Relaxed structures from a DFT study of these cases:
- an O vacancy with added F near the interface of SiO2 on the polar faces of 4H-SiC (model 3)
- an O vacancy near the interface of SiO2 on the polar faces of 4H-SiC (model 3)

They can include metastable forms and reference structures, such as a clean host or a free molecule. Learned potentials proposed many of the starting structures, and made any amorphous part.

A periodic cell (C91FH8O61Si119, charge -1), relaxed in r2SCAN:
280
Lattice="11.0972 0 0 -0.4268 11.089 0 -0.2774 0.1456 26.3739" pbc="T T T"
C 4.114 4.505 0.593
C 3.267 7.494 0.57
C 0.032 0.063 0.736
C 8.027 0.799 0.658
C 5.024 1.537 0.688
C 1.953 2.195 0.742
C 10.124 3.023 0.717
C 7.128 3.774 0.664
C 1.148 5.232 0.733
C 6.307 6.719 0.747
C 5.502 9.655 0.661
C 9.292 5.979 0.777
C 0.328 8.184 0.78
C 8.505 8.99 0.808
C 2.41 10.421 0.829
Si 3.71 2.763 1.228
Si 9.767 1.275 1.265
Si 6.733 2.038 1.3
Si 0.721 3.509 1.327
Si 8.843 4.254 1.31
Si 5.843 4.991 1.293
Si 2.86 5.751 1.254
Si 8.024 7.214 1.335
Si 5.005 7.951 1.287
Si 4.184 10.896 1.272
Si -0.111 6.468 1.357
Si 2.025 8.668 1.362
Si 10.224 9.457 1.398
Si 7.169 10.194 1.356
Si 1.619 0.555 1.61
C 9.727 1.288 3.189
C 6.725 2.033 3.188
C 3.72 2.772 3.155
C 0.744 3.51 3.219
C 8.852 4.249 3.204
C 5.856 4.991 3.182
C 2.881 5.742 3.166
C -0.1 6.472 3.24
C 8.014 7.228 3.219
C 5.006 7.953 3.184
C 2.037 8.678 3.248
C 7.163 10.175 3.227
C 4.166 10.9 3.187
C 10.174 9.438 3.273
C 1.611 0.556 3.399
Si 6.299 0.31 3.842
Si 8.438 2.521 3.831
Si 5.435 3.267 3.814
Si 2.456 4.013 3.822
Si 7.575 5.487 3.831
Si 4.581 6.227 3.823
Si 6.721 8.445 3.84
Si 3.341 1.06 3.88
Si 0.309 1.805 3.902
Si 10.563 4.748 3.855
Si 1.608 6.957 3.864
Si 9.724 7.709 3.874
Si 3.741 9.181 3.853
Si 0.765 9.899 3.939
Si 8.877 10.665 3.867
C 6.301 0.307 5.734
C 8.439 2.525 5.729
C 5.444 3.268 5.712
C 2.463 4.013 5.725
C 10.574 4.753 5.747
C 7.581 5.488 5.725
C 4.588 6.23 5.718
C 6.724 8.443 5.732
C 3.74 9.187 5.746
C 3.328 1.058 5.764
C 0.322 1.801 5.78
C 1.612 6.966 5.755
C 9.722 7.71 5.763
C 0.761 9.917 5.81
C 8.87 10.662 5.758
Si 5.868 4.997 6.346
Si 1.611 0.568 6.411
Si 9.716 1.299 6.388
Si 6.727 2.035 6.352
Si 3.742 2.787 6.37
Si 0.759 3.527 6.389
Si 8.867 4.256 6.359
Si 2.889 5.735 6.374
Si -0.093 6.479 6.39
Si 8.01 7.215 6.365
Si 5.017 7.95 6.366
Si 2.042 8.686 6.408
Si 10.145 9.432 6.415
Si 7.159 10.165 6.372
Si 4.171 10.908 6.383
C 6.729 2.032 8.231
C 3.737 2.786 8.248
C 8.878 4.261 8.236
C 5.869 5 8.226
C 8.019 7.219 8.244
C 5.016 7.95 8.247
C 1.607 0.571 8.302
C 9.723 1.296 8.262
C 0.765 3.526 8.274
C 2.886 5.74 8.259
C -0.085 6.49 8.275
C 2.038 8.695 8.291
C 10.15 9.44 8.304
C 7.163 10.16 8.257
C 4.162 10.907 8.261
Si 7.161 3.768 8.839
Si 8.021 0.801 8.88
Si 5.01 1.551 8.877
Si 2.045 2.299 8.936
Si 10.153 3.016 8.893
Si 4.158 4.504 8.888
Si 1.184 5.25 8.922
Si 9.303 5.994 8.883
Si 6.312 6.728 8.866
Si 3.311 7.459 8.916
Si 0.334 8.213 8.949
Si 8.448 8.931 8.924
Si 5.448 9.675 8.883
Si 2.456 10.421 8.932
Si 10.993 0.078 8.953
C 7.168 3.772 10.696
C 6.323 6.734 10.738
C 8.025 0.793 10.755
C 5.004 1.551 10.752
C 2.052 2.307 10.839
C 10.156 3.008 10.771
C 4.154 4.508 10.769
C 1.181 5.252 10.814
C 9.321 6 10.761
C 3.306 7.462 10.808
C 8.461 8.923 10.831
C 5.446 9.671 10.759
C 2.449 10.429 10.828
C -0.108 0.089 10.87
C 0.34 8.23 10.862
Si 6.73 2.04 11.294
Si 8.886 4.263 11.322
Si 5.879 5.004 11.306
Si 8.029 7.176 11.438
Si 5.027 7.941 11.385
Si 7.158 10.158 11.385
Si 4.172 10.91 11.397
Si 1.606 0.595 11.491
Si 9.69 1.322 11.495
Si 3.772 2.8 11.483
Si 0.746 3.524 11.459
Si 2.883 5.733 11.463
Si -0.079 6.495 11.46
Si 2.054 8.709 11.502
Si 10.153 9.457 11.53
C 6.728 2.02 13.1
C 8.914 4.278 13.138
C 5.869 5.013 13.117
C 7.14 10.134 13.246
C 0.724 3.543 13.33
C 5.038 7.91 13.252
C 4.189 10.9 13.27
C 1.618 0.624 13.381
C 3.812 2.811 13.426
C 2.891 5.733 13.361
C -0.058 6.513 13.357
C 8.034 7.136 13.36
C 2.081 8.724 13.443
C 9.643 1.337 13.469
C 10.157 9.485 13.487
Si 6.317 0.352 13.761
Si 4.633 6.166 13.843
Si 6.744 8.377 13.838
Si 3.38 1.07 13.938
Si 8.285 2.686 13.884
Si 5.643 3.325 13.885
Si 10.543 4.789 13.881
Si 7.545 5.29 13.882
Si 1.653 6.976 14.037
Si 9.727 7.701 14.014
Si 3.853 9.174 13.963
Si 8.763 10.672 14.02
Si 0.292 1.866 14.073
Si 2.429 4.002 14.091
Si 0.823 10.006 14.073
C 7.159 3.762 15.113
O 6.389 0.555 15.378
O 10.203 4.941 15.484
O 4.849 5.971 15.458
H 9.713 7.67 15.495
O 6.692 8.266 15.461
O 3.487 0.841 15.552
O 2.189 3.956 15.637
O 4.201 9.112 15.601
O 8.335 10.589 15.62
O 1.682 7.065 15.692
O 1.052 10.222 15.711
H 7.156 3.759 16.197
Si 0.203 1.917 16.515
Si 5.529 8.719 16.493
Si 7.029 11.089 16.451
Si 2.424 0.185 16.567
F 10.34 0.74 16.993
Si 10.502 4.755 17.052
Si 4.732 6.018 17.058
O 1.58 1.41 17.201
Si 1.835 6.546 17.222
O 10.632 3.173 17.304
O 6.23 9.944 17.293
O 7.776 1.218 17.447
O 5.255 7.497 17.51
O 0.703 5.497 17.61
O 3.237 5.865 17.564
O 5.551 4.825 17.772
O 2.751 10.583 17.809
O 9.352 5.491 17.961
O 1.719 7.731 18.343
Si 7.559 1.651 18.959
O 7.026 3.171 19.084
Si 5.697 4.086 19.197
Si 9.608 6.216 19.398
O 10.467 7.606 19.435
Si 2.57 10.509 19.407
O 4.443 3.143 19.617
O 6.494 0.659 19.697
Si 0.887 8.158 19.663
O 8.964 1.558 19.767
O 1.154 9.77 19.771
O 3.818 9.584 19.904
O 8.144 6.595 19.963
O 3.039 0.9 20.092
O 10.389 5.119 20.33
O 5.902 5.218 20.338
O 5.894 7.875 20.497
Si 3.827 2.158 20.755
Si 6.748 6.529 20.756
Si 4.769 8.914 21.024
O 1.356 7.596 21.133
Si 6.254 0.583 21.306
Si 9.03 1.659 21.37
O 5.01 1.538 21.682
O 2.904 3.027 21.755
O 9.388 3.156 21.82
Si 10.333 4.462 21.798
O 5.546 10.144 21.762
O 10.122 0.647 21.99
O 7.591 1.197 21.988
O 3.816 8.091 22.03
O 2.773 5.676 22.088
O 7.097 6.373 22.34
Si 2.456 7.257 22.268
O 0.671 4.114 22.436
Si 2.274 4.232 22.617
O 9.629 5.536 22.761
O 8.738 9.638 23.25
Si 8.242 5.992 23.401
Si 9.498 11.059 23.434
O 2.01 7.596 23.835
O -0.129 11.027 24.106
O 2.689 4.182 24.203
O 8.662 7.275 24.274
Si 8.057 8.738 24.41
O 9.029 0.833 24.459
O 7.746 4.926 24.485
O 6.45 8.622 24.518
O 5.264 4.122 24.602
O 7.144 2.439 24.652
O 4.069 6.403 24.743
O 3.959 9.113 24.668
O 5.958 11.11 24.655
Si 3.161 7.733 25.027
Si 3.902 4.821 25.096
Si 7.591 0.999 25.179
Si 6.748 3.883 25.185
Si 5.381 9.68 25.18
Si 0.818 0.401 25.555
O 1.358 1.976 25.694
O 8.548 9.427 25.78
O 1.743 10.559 25.776
H 4.753 1.666 25.963
H 9.882 3.192 25.992
H 0.816 5.37 26.008
H 6.05 6.862 26.026
H 9.048 6.141 26.062
H 0.048 8.342 26.056

A periodic cell (C91FH8O61Si119, charge -1), relaxed in r2SCAN:
280
Lattice="11.0972 0 0 -0.4268 11.089 0 -0.2774 0.1456 26.3739" pbc="T T T"
C 4.117 4.502 0.597
C 3.27 7.489 0.576
C 0.035 0.056 0.736
C 8.028 0.793 0.659
C 5.026 1.53 0.688
C 1.956 2.188 0.741
C 10.127 3.016 0.716
C 7.129 3.769 0.661
C 1.151 5.224 0.733
C 6.309 6.713 0.746
C 5.505 9.65 0.664
C 9.295 5.971 0.776
C 0.33 8.177 0.78
C 8.508 8.988 0.809
C 2.412 10.414 0.83
Si 3.713 2.756 1.23
Si 9.77 1.268 1.267
Si 6.734 2.032 1.302
Si 0.724 3.501 1.328
Si 8.846 4.246 1.31
Si 5.846 4.987 1.297
Si 2.861 5.744 1.26
Si 8.027 7.208 1.333
Si 5.01 7.945 1.292
Si 4.186 10.889 1.276
Si -0.107 6.459 1.358
Si 2.026 8.662 1.367
Si 10.227 9.449 1.4
Si 7.171 10.189 1.361
Si 1.623 0.548 1.611
C 9.73 1.278 3.188
C 6.727 2.024 3.187
C 3.723 2.763 3.155
C 0.747 3.5 3.218
C 8.854 4.238 3.202
C 5.858 4.982 3.183
C 2.884 5.733 3.168
C -0.097 6.46 3.238
C 8.016 7.219 3.216
C 5.01 7.943 3.186
C 7.165 10.166 3.229
C 4.169 10.89 3.188
C 2.04 8.667 3.25
C 10.177 9.427 3.272
C 1.615 0.545 3.398
Si 6.302 0.301 3.845
Si 8.44 2.511 3.832
Si 5.438 3.257 3.816
Si 2.459 4.002 3.825
Si 7.576 5.477 3.83
Si 4.584 6.217 3.827
Si 6.724 8.435 3.844
Si 3.345 1.049 3.882
Si 0.312 1.794 3.902
Si 10.566 4.737 3.854
Si 1.61 6.945 3.867
Si 9.726 7.696 3.872
Si 3.744 9.171 3.857
Si 0.768 9.888 3.94
Si 8.88 10.655 3.868
C 6.306 0.295 5.735
C 8.441 2.511 5.726
C 5.448 3.255 5.713
C 2.466 3.999 5.725
C 10.576 4.737 5.744
C 7.579 5.477 5.721
C 4.59 6.217 5.721
C 6.726 8.431 5.735
C 3.744 9.174 5.748
C 3.334 1.044 5.764
C 0.324 1.786 5.777
C 1.615 6.95 5.755
C 9.723 7.691 5.756
C 0.765 9.9 5.808
C 8.873 10.648 5.755
Si 5.87 4.984 6.35
Si 1.616 0.552 6.409
Si 9.717 1.285 6.389
Si 6.731 2.021 6.358
Si 3.748 2.772 6.371
Si 0.762 3.512 6.388
Si 8.865 4.244 6.353
Si 2.891 5.719 6.377
Si -0.092 6.461 6.389
Si 8.011 7.2 6.366
Si 5.019 7.938 6.372
Si 2.046 8.669 6.409
Si 10.146 9.411 6.406
Si 7.162 10.153 6.377
Si 4.177 10.895 6.387
C 6.733 2.015 8.237
C 3.744 2.769 8.246
C 8.873 4.248 8.224
C 5.869 4.984 8.232
C 8.018 7.201 8.244
C 1.614 0.551 8.294
C 9.727 1.28 8.257
C 0.768 3.509 8.27
C 2.889 5.72 8.262
C -0.084 6.468 8.273
C 5.018 7.935 8.256
C 2.043 8.672 8.29
C 10.149 9.412 8.283
C 7.167 10.146 8.261
C 4.173 10.892 8.263
Si 7.163 3.751 8.842
Si 8.03 0.786 8.9
Si 5.016 1.535 8.885
Si 2.05 2.281 8.93
Si 10.149 3.008 8.881
Si 4.158 4.484 8.892
Si 1.186 5.229 8.929
Si 9.303 5.975 8.882
Si 6.314 6.711 8.87
Si 3.314 7.435 8.922
Si 0.336 8.193 8.939
Si 8.449 8.915 8.919
Si 5.456 9.661 8.895
Si 2.467 10.4 8.928
Si 10.568 11.136 8.931
C 10.136 3.026 10.739
C 7.162 3.755 10.703
C 6.322 6.713 10.746
C 8.054 0.784 10.771
C 5.014 1.533 10.769
C 2.073 2.29 10.823
C 4.152 4.485 10.783
C 1.18 5.22 10.817
C 9.318 5.984 10.764
C 3.311 7.427 10.825
C 8.458 8.902 10.827
C 5.46 9.654 10.778
C 2.466 10.406 10.809
C -0.53 11.113 10.81
C 0.346 8.202 10.85
Si 6.753 2.015 11.306
Si 8.877 4.247 11.318
Si 5.877 4.983 11.311
Si -0.075 6.468 11.445
Si 8.029 7.161 11.435
Si 5.032 7.922 11.391
Si 7.182 10.158 11.398
Si 4.175 10.89 11.4
Si 1.576 0.585 11.463
Si 9.812 1.336 11.521
Si 3.769 2.773 11.476
Si 0.72 3.446 11.471
Si 2.868 5.692 11.471
Si 2.061 8.695 11.474
Si 10.153 9.431 11.494
C 6.717 2.006 13.12
C 8.899 4.253 13.14
C 5.857 4.993 13.127
C 5.037 7.888 13.268
C 7.157 10.113 13.277
C 4.21 10.881 13.292
C 1.677 0.533 13.351
Si 0.277 1.786 13.365
C 0.724 3.591 13.389
C 2.876 5.682 13.433
C -0.063 6.508 13.352
C 8.03 7.116 13.364
C 2.096 8.699 13.407
C 9.576 1.317 13.537
C 3.79 2.781 13.475
C 10.154 9.469 13.451
Si 6.342 0.335 13.782
Si 6.748 8.36 13.845
Si 3.382 1.012 13.945
Si 8.275 2.663 13.917
Si 5.646 3.311 13.906
Si 10.501 4.8 13.881
Si 7.535 5.273 13.892
Si 4.635 6.148 13.859
Si 1.644 6.985 14.013
Si 9.722 7.698 13.996
Si 3.857 9.159 13.966
Si 0.813 9.95 14.021
Si 8.784 10.656 14.048
Si 2.402 3.938 14.075
C 7.144 3.767 15.131
O 6.461 0.532 15.407
O 10.098 5.022 15.478
O 4.828 5.952 15.482
H 9.72 7.694 15.479
O 6.7 8.256 15.475
O 3.411 0.816 15.579
O 4.207 9.121 15.615
O 2.123 3.704 15.724
O 1.701 7.153 15.666
O 0.999 10.087 15.673
O 8.465 10.591 15.693
H 7.151 3.762 16.216
Si 2.247 0.147 16.48
Si 5.544 8.737 16.498
Si 7.115 11.07 16.472
O 1.214 1.35 16.805
Si 1.354 2.943 16.95
Si 10.435 4.919 17.037
Si 4.693 6.056 17.075
O -0.183 3.388 17.248
Si 1.813 6.743 17.221
O 6.279 9.939 17.309
O 7.916 1.181 17.474
O 0.605 5.761 17.537
O 3.163 5.934 17.517
O 5.231 7.525 17.523
O 5.465 4.852 17.809
O 2.497 10.708 17.839
O 9.28 5.535 17.998
F 2.199 3.253 18.247
O 1.737 7.876 18.383
Si 7.602 1.683 18.95
O 7.059 3.205 18.986
Si 5.726 4.098 19.207
Si 9.58 6.273 19.431
O 10.461 7.65 19.434
Si 2.497 10.574 19.439
O 6.509 0.726 19.689
O 4.517 3.138 19.675
Si 0.865 8.214 19.717
O 8.989 1.617 19.789
O 3.792 9.66 19.847
O 1.115 9.819 19.893
O 8.137 6.695 20.004
O 3.004 0.956 20.127
O 10.363 5.154 20.328
O 5.972 5.213 20.352
O 5.815 7.868 20.471
Si 3.835 2.184 20.795
Si 6.731 6.572 20.776
Si 4.729 8.961 20.976
O 1.316 7.582 21.155
Si 6.263 0.61 21.297
Si 9.042 1.687 21.395
O 5.001 1.522 21.712
O 5.563 10.157 21.703
O 2.919 3.072 21.778
Si 10.331 4.503 21.805
O 9.416 3.177 21.852
O 10.12 0.652 21.997
O 7.593 1.227 21.988
O 3.753 8.186 21.997
O 2.813 5.718 22.094
Si 2.446 7.289 22.281
O 0.683 4.194 22.424
O 7.07 6.438 22.361
Si 2.285 4.284 22.626
O 9.6 5.575 22.745
O 8.739 9.636 23.249
Si 8.219 6.017 23.41
Si 9.5 11.057 23.441
O 2.011 7.605 23.849
O -0.127 11.023 24.107
O 2.677 4.217 24.214
O 8.656 7.281 24.299
Si 8.054 8.746 24.417
O 9.026 0.834 24.456
O 7.727 4.927 24.467
O 6.448 8.627 24.514
O 5.254 4.115 24.601
O 7.145 2.438 24.65
O 4.078 6.411 24.746
O 3.959 9.115 24.67
O 5.956 11.111 24.653
Si 3.165 7.737 25.042
Si 3.904 4.83 25.107
Si 7.589 0.998 25.183
Si 6.741 3.88 25.185
Si 5.38 9.682 25.185
Si 0.822 0.394 25.558
O 1.364 1.968 25.692
O 8.543 9.442 25.782
O 1.746 10.549 25.776
H 4.754 1.658 25.963
H 9.884 3.184 25.991
H 0.823 5.363 26.008
H 6.05 6.856 26.025
H 9.053 6.131 26.062
H 0.053 8.335 26.056

A periodic cell (C91FH8O61Si119, charge +1), relaxed in r2SCAN:
280
Lattice="11.0972 0 0 -0.4268 11.089 0 -0.2774 0.1456 26.3739" pbc="T T T"
C 4.123 4.497 0.594
C 3.27 7.487 0.583
C 0.035 0.054 0.739
C 8.029 0.789 0.662
C 5.027 1.527 0.689
C 1.957 2.185 0.742
C 10.127 3.013 0.719
C 7.135 3.766 0.666
C 1.152 5.222 0.735
C 5.506 9.646 0.667
C 9.295 5.968 0.784
C 6.31 6.71 0.75
C 0.33 8.174 0.783
C 8.507 8.984 0.812
C 2.413 10.411 0.833
Si 3.714 2.753 1.222
Si 9.769 1.264 1.262
Si 6.736 2.029 1.297
Si 0.724 3.499 1.324
Si 8.848 4.243 1.31
Si 5.849 4.982 1.292
Si 2.864 5.74 1.253
Si 8.027 7.205 1.332
Si 5.01 7.942 1.29
Si 4.187 10.886 1.27
Si -0.107 6.457 1.357
Si 2.026 8.659 1.365
Si 10.227 9.447 1.395
Si 7.171 10.185 1.359
Si 1.622 0.545 1.61
C 9.728 1.276 3.192
C 6.726 2.022 3.19
C 3.721 2.761 3.156
C 0.745 3.499 3.221
C 8.853 4.237 3.208
C 5.858 4.98 3.186
C 2.883 5.73 3.17
C -0.099 6.46 3.244
C 8.014 7.217 3.222
C 5.008 7.941 3.19
C 7.163 10.164 3.234
C 4.167 10.889 3.19
C 2.038 8.666 3.255
C 10.175 9.426 3.276
C 1.612 0.544 3.402
Si 6.299 0.299 3.837
Si 8.438 2.509 3.825
Si 5.436 3.256 3.808
Si 2.457 4.001 3.816
Si 10.564 4.736 3.849
Si 7.575 5.475 3.826
Si 4.582 6.215 3.82
Si 6.721 8.432 3.838
Si 3.343 1.048 3.874
Si 0.309 1.793 3.895
Si 1.609 6.944 3.861
Si 9.724 7.696 3.868
Si 3.741 9.169 3.85
Si 0.766 9.886 3.935
Si 8.877 10.653 3.862
C 6.3 0.294 5.737
C 8.436 2.511 5.731
C 5.442 3.256 5.714
C 2.462 4 5.727
C 10.572 4.739 5.749
C 7.577 5.475 5.728
C 4.586 6.216 5.723
C 6.721 8.428 5.738
C 3.329 1.045 5.766
C 0.32 1.787 5.781
C 1.611 6.95 5.759
C 9.719 7.694 5.765
C 3.739 9.173 5.752
C 0.76 9.901 5.813
C 8.868 10.647 5.76
Si 6.723 2.022 6.341
Si 8.863 4.243 6.348
Si 5.866 4.984 6.34
Si 1.611 0.553 6.394
Si 9.712 1.284 6.374
Si 3.742 2.773 6.359
Si 0.757 3.514 6.375
Si 2.887 5.72 6.366
Si -0.096 6.464 6.379
Si 8.007 7.2 6.359
Si 5.014 7.936 6.363
Si 2.041 8.669 6.401
Si 10.143 9.414 6.403
Si 7.155 10.148 6.362
Si 4.171 10.893 6.375
C 6.721 2.018 8.232
C 3.735 2.772 8.249
C 8.871 4.247 8.237
C 5.863 4.985 8.234
C 8.013 7.202 8.25
C 1.605 0.553 8.297
C 9.716 1.28 8.259
C 0.762 3.513 8.273
C 2.883 5.723 8.265
C -0.09 6.474 8.278
C 5.01 7.933 8.259
C 2.036 8.674 8.298
C 10.145 9.419 8.301
C 7.157 10.14 8.258
C 4.163 10.891 8.265
Si 7.155 3.753 8.83
Si 10.989 0.056 8.921
Si 8.008 0.781 8.858
Si 5.005 1.535 8.866
Si 2.042 2.282 8.908
Si 10.146 3.003 8.866
Si 4.154 4.489 8.881
Si 1.181 5.239 8.905
Si 9.298 5.979 8.875
Si 6.308 6.712 8.864
Si 3.308 7.438 8.916
Si 0.329 8.195 8.938
Si 8.442 8.914 8.914
Si 5.445 9.656 8.881
Si 2.459 10.401 8.911
C 8.001 0.77 10.742
C 7.159 3.755 10.7
C 6.315 6.715 10.748
C -0.115 0.065 10.846
C 4.995 1.534 10.758
C 2.044 2.288 10.83
C 10.147 2.994 10.757
C 4.145 4.49 10.783
C 1.175 5.243 10.817
C 9.315 5.984 10.767
C 3.298 7.434 10.835
C 8.452 8.905 10.835
C 5.442 9.651 10.773
C 2.455 10.405 10.817
C 0.335 8.21 10.868
Si 6.721 2.024 11.285
Si 8.874 4.25 11.306
Si 5.874 4.987 11.306
Si 1.609 0.556 11.423
Si 9.664 1.293 11.413
Si 0.739 3.52 11.394
Si 8.02 7.16 11.434
Si 5.023 7.92 11.392
Si 7.152 10.137 11.389
Si 4.173 10.892 11.392
Si 3.764 2.78 11.458
Si 2.874 5.705 11.47
Si -0.091 6.481 11.46
Si 2.048 8.694 11.491
Si 10.145 9.433 11.51
C 6.717 2.003 13.1
C 8.901 4.26 13.133
C 5.854 4.992 13.126
C 1.608 0.591 13.339
C 0.709 3.522 13.309
C 5.026 7.888 13.271
C 7.14 10.117 13.269
C 4.19 10.888 13.283
C 9.619 1.308 13.382
C 2.864 5.682 13.446
C -0.065 6.49 13.388
C 8.024 7.116 13.369
C 2.08 8.724 13.434
C 3.795 2.785 13.455
C 10.151 9.46 13.482
Si 0.253 1.794 13.715
Si 6.325 0.339 13.782
Si 3.375 1.03 13.925
Si 8.272 2.671 13.87
Si 5.652 3.31 13.897
Si 10.498 4.774 13.882
Si 7.532 5.278 13.884
Si 4.638 6.147 13.871
Si 6.737 8.358 13.853
Si 2.406 3.925 14.021
Si 1.645 7 14.045
Si 9.709 7.684 14.023
Si 3.856 9.165 13.972
Si 8.773 10.652 14.008
Si 0.798 9.977 14.064
C 7.164 3.743 15.119
O 6.448 0.563 15.399
F 0.087 1.898 15.469
O 10.21 4.796 15.518
O 4.863 5.947 15.481
H 9.7 7.649 15.507
O 6.7 8.266 15.48
O 3.41 0.855 15.554
O 4.218 9.156 15.607
O 8.466 10.7 15.645
O 2.042 3.609 15.677
O 1.751 7.197 15.684
O 0.992 10.247 15.712
H 7.163 3.74 16.204
Si 5.544 8.756 16.507
Si 7.108 11.113 16.469
Si 2.41 0.127 16.591
Si 1.086 2.708 16.615
Si 10.489 4.893 17.105
Si 4.72 6.051 17.081
Si 1.864 6.744 17.236
O 1.636 1.398 17.305
O 6.297 9.961 17.291
O 7.923 1.211 17.471
O -0.048 3.397 17.495
O 0.62 5.805 17.501
O 3.18 5.858 17.478
O 5.2 7.542 17.516
O 5.521 4.866 17.802
O 2.724 10.526 17.819
O 9.313 5.507 18.018
O 1.815 7.838 18.418
Si 7.611 1.671 18.973
O 7.045 3.183 19.009
Si 5.728 4.098 19.212
O 10.505 7.635 19.422
Si 2.585 10.523 19.442
Si 9.616 6.263 19.461
O 4.466 3.16 19.606
O 6.538 0.678 19.687
Si 0.905 8.209 19.727
O 9.007 1.619 19.789
O 1.156 9.821 19.829
O 3.839 9.614 19.921
O 3.057 0.942 20.046
O 8.166 6.661 20.019
O 10.417 5.146 20.335
O 5.969 5.208 20.356
O 5.874 7.861 20.513
Si 3.847 2.178 20.756
Si 6.762 6.544 20.806
Si 4.78 8.929 21.051
O 1.354 7.615 21.171
Si 6.284 0.597 21.303
Si 9.057 1.691 21.401
O 5.023 1.535 21.664
O 2.92 3.054 21.736
O 9.416 3.188 21.846
Si 10.359 4.493 21.82
O 5.589 10.155 21.754
O 10.128 0.651 22.002
O 7.603 1.239 21.983
O 2.798 5.699 22.088
O 3.806 8.133 22.05
Si 2.465 7.273 22.306
O 0.699 4.145 22.44
O 7.099 6.38 22.382
Si 2.301 4.253 22.622
O 9.648 5.591 22.744
O 8.737 9.631 23.252
Si 8.263 5.995 23.43
Si 9.501 11.05 23.445
O 2.006 7.598 23.86
O -0.126 11.014 24.11
O 2.72 4.18 24.199
O 8.663 7.273 24.314
Si 8.054 8.738 24.419
O 9.028 0.834 24.456
O 7.808 4.883 24.481
O 6.447 8.612 24.515
O 5.297 4.162 24.594
O 7.123 2.422 24.657
O 4.07 6.412 24.748
O 3.955 9.115 24.679
O 5.961 11.097 24.654
Si 3.162 7.737 25.049
Si 3.925 4.828 25.099
Si 7.59 0.988 25.183
Si 6.769 3.878 25.186
Si 5.383 9.672 25.184
Si 0.823 0.391 25.556
O 1.363 1.966 25.695
O 8.536 9.44 25.785
O 1.745 10.545 25.782
H 4.758 1.654 25.963
H 9.883 3.183 25.994
H 0.82 5.362 26.009
H 6.051 6.856 26.028
H 9.054 6.129 26.069
H 0.053 8.332 26.058
